an O monovacancy near the interface of Al2O3-capped, Ga-terminated GaSb(001) (0.2 Å into the amorphous Al2O3 from interface 1, the upper cation-terminated (001) face of GaSb against Al2O3, total charge +1, reaction: H in the O vacancy → the vacancy + H on a nearby anion) was studied in HISS (remark: one path at one site in one model; the products have a lower arrangement; not checked against measurements), where its activation energy for the reverse reaction, E_a,r equals 0.79 eV and its energy difference between final and initial states, E_f − E_i equals 1.28 eV.
The etch step (*O)SiF2(CH3) + HF(g) + NH3(g) → *OH + NH3(g) + SiF3(CH3)(g) (HF breaking the last Si-O back bond, with NH3 as the proton's relay) on α-cristobalite SiO2(101) surface with 4.9 single silanols/nm² (simulation cell of 1.63 nm²) was studied in r2SCAN+rVV10 (remark: this method missed its lab check on barriers; a barrierless path may exist; a higher saddle may lie on the way; the saddle covers only a later part of the step; the saddle covers only part of the step), where its reverse barrier from the adsorbed products equals 0.13 eV.
a Ge dangling bond (backed by three Ge) near the interface of Al2O3 on Ge(001) (0.7 Å into the Ge from interface 1, the upper (001) face of Ge against Al2O3, total charge 0, reaction: among the atoms of Ge• + HCl, a step that breaks Ge-Ge, O-H and O-Al and forms Ge-H and Ge-Cl) was studied in LC-ωPBE (remark: one path at one site in one model; a more direct path may be much lower; not checked against measurements), where its activation energy for the reverse reaction, E_a,r equals 0.70 eV.
The etch step *HfF2 + HF(g) → *HfF2-F + H (on 1 O), where F is shared with Hf (HF splitting its H-F bond; once the site has reacted with 2 HF) on unmodified (001) face of monoclinic-phase HfO2 (surface area of 1.06 nm² per cell) was studied in HSE06-D3(BJ)//r2SCAN+rVV10 (remark: not checked against measurements; a barrierless path may exist; a higher saddle may lie on the way; a lower path may exist; the product is barely a minimum; the saddle covers only a later part of the step; the saddle covers only part of the step; the saddle may be that of another motion; the surface is metastable, as it has a lower form), where its backward reaction barrier equals 0.00 eV.
Within HSE06-D3(BJ)//r2SCAN+rVV10, the etch step (*Ge)GeF3 + HF(g) + NH3(g) → *GeH + GeF4(g) + NH3(g) (HF breaking the last Ge-Ge back bond, with NH3 as the proton's relay; once the site has reacted with 2 HF) on hydrogen-passivated Ge(100)-2×1 surface with one hydrogen atom on each dimer atom (simulation cell of 1.28 nm²) (remark: r2SCAN+rVV10 missed its lab check on barriers; a higher saddle may lie on the way; may include the relief of strain in an etched pit; the saddle covers only part of the step) is found to have a reverse barrier from the adsorbed products of 0.57 eV.
Within HISS, a Si₂Ge≡Ge• centre near the SiO2/relaxed Si0.25Ge0.75(001) interface (0.9 Å into the Si0.25Ge0.75 from interface 1, total charge 0, reaction: Ge-H → H in one of that atom's back bonds) (remark: one path at one site in one model; the products have a lower arrangement; the same calculation in HSE06 missed its lab check) is found to have an activation energy for the reverse reaction, E_a,r of 0.25 eV and an energy difference between final and initial states, E_f − E_i of 1.55 eV.
Within r2SCAN+rVV10, an O₂Si≡Si• centre near the SiO2/Si(110) interface (1.4 Å into the amorphous SiO2 from interface 1, total charge 0, reaction: Si-H + NH3 → Si-NH2 + H2) (remark: one path at one site in one model; an end point may not be fully relaxed; more than one step, with one saddle converged; not checked against measurements) is found to have an activation energy for the reverse reaction, E_a,r of 2.07 eV.
an unsaturated bond on a Ga atom bonded to three As atoms, close to the interface of Al2O3 on In0.5Ga0.5As(110) (1.2 Å into the In0.5Ga0.5As from interface 1, the upper (110) face of In0.5Ga0.5As against Al2O3, total charge +1, reaction: Ga-H → bare Ga + H in a nearby bond) was studied in HSE06 (remark: one path at one site in one model; the bonds that change differ from those named; not checked against measurements), where its activation energy for the reverse reaction, E_a,r equals 0.29 eV.
Within LC-ωPBE, an O vacancy close to the SiO2/GaN interface for the two polar orientations of GaN (3.0 Å into the amorphous SiO2 from interface 1, the Ga face, (0001), of GaN against SiO2, total charge 0, reaction: among the atoms of Si-Si + a free H atom, a step that breaks Ga-O and forms Si-H) (remark: one path at one site in one model; a more direct path may be much lower; a doubtful saddle; no saddle lies above both ends; not checked against measurements) is found to have an activation energy for the reverse reaction, E_a,r of 0.66 eV.
Within rev-vdW-DF2//r2SCAN+rVV10, the etch step *TaF3 + *F → TaF4(g) (the Ta is an adatom, and takes F from the terrace) on Ta(110) bearing 3.3 terrace F per nm² (surface area of 1.23 nm² per cell) (remark: not checked against measurements; a lower path may exist) is found to have a reverse barrier from the adsorbed products of 0.61 eV.
The etch step CF4(g) → CF3 (near the surface, with no covalent bond to it) + F (on 1 Ga) (CF4 breaking its C-F bond) on clean GaP(110) slab (surface area of 1.25 nm² per cell) was studied in RPBE//r2SCAN+rVV10 (remark: not checked against measurements; a spin crossing wasn't calculated; its electronic state is in doubt), where its backward reaction barrier equals -0.01 eV.
The ligand transfer F* + Hacac → acac* + HF, which hands acac to a top Li atom (originally bonded to 5 F) on LiF(100) facet (surface area of 1.18 nm² per cell) was studied in ωB97M-V//r2SCAN+rVV10 (remark: r2SCAN+rVV10 missed its lab check on barriers; a higher saddle may lie on the way; a lower path may exist; other bonds change too; the barrier may be largely the molecule's release from another site; the saddle may be that of another motion), where its reverse barrier from the adsorbed products equals 0.19 eV.
Within HSE06-D3(BJ)//r2SCAN+rVV10, the etch step *In + *OH + HF(g) + HF(g) → *In-F + HF(g) + H2O(g) (HF turning OH into H2O, with a second HF as the proton's relay) on hydroxylated bixbyite In2O3(111), with 3.4 bridging OH per nm² (1.78 nm² cell) (remark: not checked against measurements; a barrierless path may exist; a higher saddle may lie on the way; the saddle covers only a later part of the step; the saddle covers only part of the step; the saddle may be that of another motion) is found to have a reverse barrier from the adsorbed products of 0.07 eV.
Within r2SCAN, an O vacancy near the SiO2/Si0.5Ge0.5(001) interface, Si0.5Ge0.5 coherently strained to Si (5.7 Å into the amorphous SiO2 from interface 1, total charge 0, reaction: Si-Si + H2 → Si-H + H-Si) (remark: one path at one site in one model; not checked against measurements) is found to have an activation energy for the reverse reaction, E_a,r of 3.40 eV.
The reaction SiH2Cl* → SiHCl* + H* (decomposition of an adsorbed fragment; the group's H moves to a surface Si atom that is two bonds from its site) at the two atoms of one dimer (Si-SiH2Cl and Si-Cl) on otherwise clean Si(001)-2×1 with an in-plane strain of +1.5% (A = 2.44 nm² per surface cell) was studied in r2SCAN+rVV10 (remark: this method missed its lab check on barriers; a bare dimer is flat rather than buckled in some state; a ligand bridges two atoms, which the equation doesn't show; a spin crossing wasn't calculated; a state may be no true minimum; its electronic state is in doubt; on this stretched face a flat dimer may be lower; the reference surface relaxed to a lower form), where its backward reaction barrier equals 0.75 eV.
an In dangling bond (backed by two P and one O) near the interface of Al2O3 on In-terminated InP(001) (0.4 Å into the InP from interface 2, the lower cation-terminated (001) face of InP against Al2O3, total charge 0, reaction: In-H + H2O → In-OH + H2) was studied in RPBE (remark: one path at one site in one model; an end point may not be fully relaxed; not checked against measurements), where its activation energy for the reverse reaction, E_a,r equals 1.30 eV.
The etch step *Ga + *OH + HF(g) + NH3(g) → *Ga-F + H2O(g) + NH3(g) (HF turning OH into H2O, with NH3 as the proton's relay) on GaN(10-10) with coadsorbed OH (one on each surface Ga) and H (one on each surface N) (simulation cell of 0.99 nm²) was studied in r2SCAN+rVV10 (remark: not checked against measurements; a higher saddle may lie on the way; the saddle covers only a later part of the step; the saddle covers only part of the step), where its reverse barrier from the adsorbed products equals 0.21 eV.
Within RPBE, a Si dangling bond backed by O_2Ge in the interface region of SiO2 on the Ge(001) substrate (1.1 Å into the amorphous SiO2 from interface 2, total charge 0, reaction: Si• + H2 → Si-H + H) (remark: one path at one site in one model; the bonds that change differ from those named; the released atom ends up bonded, not free; an end point may not be fully relaxed; the same calculation in HSE06 missed its lab check) is found to have an activation energy for the reverse reaction, E_a,r of 1.42 eV.
an O monovacancy near the interface of Al2O3-capped, As-terminated GaAs(001) (2.5 Å into the amorphous Al2O3 from interface 1, the upper As-terminated (001) face of GaAs against Al2O3, total charge +1, reaction: H in the O vacancy → the vacancy + H on a nearby anion) was studied in HSE06 (remark: one path at one site in one model; the products have a lower arrangement; not checked against measurements), where its activation energy for the reverse reaction, E_a,r equals 0.69 eV and its energy difference between final and initial states, E_f − E_i equals 1.41 eV.
A Si dangling bond (backed by two Si and one Ge, a model of the Pb1 centre) near the interface of SiO2 on fully strained Si0.75Ge0.25(001) (a_∥ = a_Si) (1.0 Å into the Si0.75Ge0.25 from interface 1, total charge +1, reaction: Si-F → bare Si + F in a nearby bond) was studied in HSE06 (remark: one path at one site in one model; the bonds that change differ from those named; the products have a lower arrangement; not checked against measurements), where its activation energy for the reverse reaction, E_a,r equals 0.06 eV.
a Si dangling bond back-bonded to three Si atoms near the HfO2/Si(001) interface (0.6 Å into the Si from interface 1, the upper (001) face of Si against HfO2, total charge 0, reaction: Si-F + H2O → Si-OH + HF) was studied in r2SCAN+rVV10 (remark: one path at one site in one model; the bonds that change differ from those named; an end point may not be fully relaxed; the path dips below its end; not checked against measurements), where its activation energy for the reverse reaction, E_a,r equals 0.45 eV and its energy difference between final and initial states, E_f − E_i equals 0.49 eV.
Within r2SCAN+rVV10, a pristine Al-O bond near the interface of non-crystalline Al2O3 on SnO(001) (0.4 Å into the amorphous Al2O3 from interface 1, total charge 0, reaction: Al-O + H2 → Al-H + H-O) (remark: one path at one site in one model; an end point may not be fully relaxed; may include a change elsewhere in the stack; the products have a lower arrangement; not checked against measurements) is found to have an activation energy for the reverse reaction, E_a,r of 0.29 eV and an energy difference between final and initial states, E_f − E_i of 0.02 eV.
Within r2SCAN+rVV10, the reaction O-H* + ZrCp(NMe2)3 → O-Zr(C5H5)(NMe2)2* + HNMe2 (first ligand exchange) on hydroxylated wurtzite ZnO(10-10), with 3.0 terminal OH, 3.0 bridging OH and 3.0 H2O per nm² (1.34 nm² cell) (remark: this method missed its lab check on barriers; a higher saddle may lie on the way; the saddle covers only a later part of the step; the saddle covers only part of the step; the saddle may be that of another motion) is found to have a reverse barrier from the adsorbed products of 0.82 eV.
The reaction O-H* + O-Ti(NMe2)3* → (O)2Ti(NMe2)2* + HNMe2 (later ligand exchange; following O-H* + Ti(NMe2)4 → O-Ti(NMe2)3* + HNMe2; the grafted Ti is bonded to one O of the surface) on hydroxylated anatase TiO2(001) (4.7 terminal OH nm⁻²) (A = 1.28 nm² per surface cell) was studied in HSE06-D3(BJ)//r2SCAN+rVV10 (remark: r2SCAN+rVV10 missed its lab check on barriers; may be largely strain; the forward barrier counts from a state in which a bond has already changed; the starting surface has a lower form), where its reverse activation energy, taken as the largest rise from a minimum to a saddle point equals 0.29 eV.
The etch step *GaCl + Cl2(g) → *GaCl-Cl + Cl (on 1 As), where Cl is shared with Ga (Cl2 splitting its Cl-Cl bond; once the site has reacted with 1 Cl2) on clean (110) facet of GaAs (simulation cell of 1.35 nm²) was studied in HSE06-D3(BJ)//r2SCAN+rVV10 (remark: not checked against measurements; a barrierless path may exist; a higher saddle may lie on the way; a lower path may exist; the molecule first splits at other atoms; the saddle covers only a later part of the step; the saddle covers only part of the step), where its ΔE‡_rev equals 0.18 eV.
Within HISS, a Ge dangling bond back-bonded to three Ge atoms near the GeO2/Ge(001) interface (1.5 Å into the Ge from interface 2, total charge -1, reaction: Ge-H → H in one of that atom's back bonds) (remark: one path at one site in one model; not checked against measurements) is found to have an activation energy for the reverse reaction, E_a,r of 0.28 eV.
The ligand transfer F* + SiCl4 → Cl* + SiFCl3, which hands Cl to a top In atom (originally bonded to 6 F; already with 2 Cl in place of as many F) on InF3(01-12) facet (surface area of 1.17 nm² per cell) was studied in RPBE//r2SCAN+rVV10 (remark: r2SCAN+rVV10 missed its lab check on barriers; a higher saddle may lie on the way; other bonds change too; the saddle covers only a later part of the step; the saddle covers only part of the step), where its reverse barrier from the adsorbed products equals 2.18 eV.
Within HSE06, V_O near the a-La2O3/a-SiO2 interface (5.9 Å into the amorphous SiO2 from interface 1, total charge +1, reaction: Si-H-Si → Si-Si + H on a nearby anion) (remark: one path at one site in one model; the products have a lower arrangement; not checked against measurements) is found to have an activation energy for the reverse reaction, E_a,r of 1.25 eV and an energy difference between final and initial states, E_f − E_i of 1.07 eV.
Within r2SCAN+rVV10, the etch step *AlF + *O + HF(g) + HF(g) → *AlF-F + *O-H + HF(g), where F is shared with Al (HF splitting its H-F bond over AlF and O, with a second HF as the proton's relay) on fluorinated α-Al2O3(1-102) with 8.2 terminal and 8.2 bridging F per nm² (at a site with one Al that starts bonded to O at 1.83, O at 1.85, O at 1.88, O at 1.94, O at 2.00 and F at 1.93 Å, 1.22 nm² cell) (remark: not checked against measurements; a barrierless path may exist; a higher saddle may lie on the way; other bonds change too; the barrier may be largely the molecule's release from another site; the product isn't quite the equation's; the saddle covers only a later part of the step; the saddle covers only part of the step; the surface is metastable, as it has a lower form) is found to have a reverse barrier from the adsorbed products of 2.43 eV.